DFT results

Calculations on the (100) surface of stishovite (SiO₂) (4.2 Å thick film) with PBEsol yield an electron affinity of 4.17 eV. Experimentally, SiO2 (amorphous) has an electron affinity of 0.9 eV (298 K).